First-principles data

We ran RPBE + a wind-force scattering model on the jump of one solute Hf atom into a neighboring Mo vacancy in Mo (Im-3m) (2.73 Å jump with fractional vector 0.5, 0.5, 0.5) (remark: the same calculation in r2SCAN missed its lab check; its sign is often wrong in transition metals) and found that its electron-wind coefficient K = Z*_wind ρ for current along the jump (negative for a push along the electron flow) is 72 μΩ·cm.